| Formula | Symmetry | Method | Result |
|---|---|---|---|
| C10H10O2S2 | P21 | r²SCAN+rVV10 | mean Bader basin volume (C) 10.7 Å³; mean Bader basin volume (H) 6.1 Å³; mean Bader basin volume (O) 17.8 Å³; mean Bader basin volume (S) 16.8 Å³ |
| Rb2WOCl5 | I4mm | r²SCAN+U+rVV10 | mean Bader basin volume (Rb) 27.1 Å³; mean Bader basin volume (W) 11.6 Å³; mean Bader basin volume (O) 20.0 Å³; mean Bader basin volume (Cl) 29.8 Å³ |